- O vacancy near the o-Hf₀.₅Zr₀.₅O₂(100)/a-SiO₂ interface, in orthorhombic Hf₀.₅Zr₀.₅O₂, 3.0 Å from interface 1, at a mixed 2Hf/2Zr coordinated site: DFT (r2SCAN) (remark: one site in one model; a nearby site is lower; a lower state of another sort isn't counted; the same calculation in HSE06 missed its lab check) transition level above valence band of orthorhombic Hf0.5Zr0.5O2 (+2/+1) 3.28 eV